Computed values

[r2SCAN meta-GGA] BaAgAu2Ga2 (space group P-3m1, no. 164): imaginary part of the interband dielectric function at 0.5 eV = 31, imaginary part of the interband dielectric function at 0.75 eV = 16, imaginary part of the interband dielectric function at 1 eV = 11, imaginary part of the interband dielectric function at 1.25 eV = 19, imaginary part of the interband dielectric function at 1.5 eV = 19, imaginary part of the interband dielectric function at 2 eV = 15
[r2SCAN meta-GGA] HfMoP (space group P-62m): imaginary part of the interband dielectric function at 3 eV = 21, imaginary part of the interband dielectric function at 5 eV = 11
[r2SCAN meta-GGA] Zr2Ti5NbCo2 (space group P4/mbm, no. 127): imaginary part of the interband dielectric function at 3 eV = 20, imaginary part of the interband dielectric function at 5 eV = 8.3
[r2SCAN meta-GGA] ZrIr (space group Pm-3m): imaginary part of the interband dielectric function at 3 eV = 14, imaginary part of the interband dielectric function at 5 eV = 12
[r2SCAN meta-GGA] Ba3Pt4Zn7 (space group C2/m): imaginary part of the interband dielectric function at 3 eV = 7.7, imaginary part of the interband dielectric function at 5 eV = 4.4
[r2SCAN meta-GGA] SrAlGe3 (space group I4mm, no. 107): imaginary part of the interband dielectric function at 0.5 eV = 78, imaginary part of the interband dielectric function at 0.75 eV = 32, imaginary part of the interband dielectric function at 1 eV = 13, imaginary part of the interband dielectric function at 1.25 eV = 9.3, imaginary part of the interband dielectric function at 1.5 eV = 8.4, imaginary part of the interband dielectric function at 2 eV = 14
[r2SCAN meta-GGA] ErAu (space group Cmcm): imaginary part of the interband dielectric function at 3 eV = 4.0, imaginary part of the interband dielectric function at 5 eV = 6.6
[r2SCAN meta-GGA] Mg8GaAl2 (space group Immm): imaginary part of the interband dielectric function at 3 eV = 7.7, imaginary part of the interband dielectric function at 5 eV = 1.2
[r2SCAN meta-GGA] YPd6Al (space group P4/mmm): imaginary part of the interband dielectric function at 3 eV = 15, imaginary part of the interband dielectric function at 5 eV = 7.1
[r2SCAN meta-GGA] AcFeCoB2 (space group I-4m2, no. 119): imaginary part of the interband dielectric function at 3 eV = 11, imaginary part of the interband dielectric function at 5 eV = 7.9
[r2SCAN meta-GGA] Ti10NiSb5 (space group I422, no. 97): imaginary part of the interband dielectric function at 3 eV = 13, imaginary part of the interband dielectric function at 5 eV = 9.4
[r2SCAN meta-GGA] TaNbGaC (space group P-6m2): imaginary part of the interband dielectric function at 0.5 eV = 28, imaginary part of the interband dielectric function at 0.75 eV = 27, imaginary part of the interband dielectric function at 1 eV = 25, imaginary part of the interband dielectric function at 1.25 eV = 23, imaginary part of the interband dielectric function at 1.5 eV = 20, imaginary part of the interband dielectric function at 2 eV = 16